Within r²SCAN+D3(BJ), AuF3 in C2/m is found to have an average Au-site bond length (6 nearest neighbors) of 2.271 Å. Au2F7Zn2 in C2/m was studied in PBEsol, where its average Au-site bond length (6 nearest neighbors) equals 2.500 Å. Au3Br6ClI2 in C2/m was studied in r2SCAN, where its average Au-site bond length (6 nearest neighbors) equals 2.933 Å.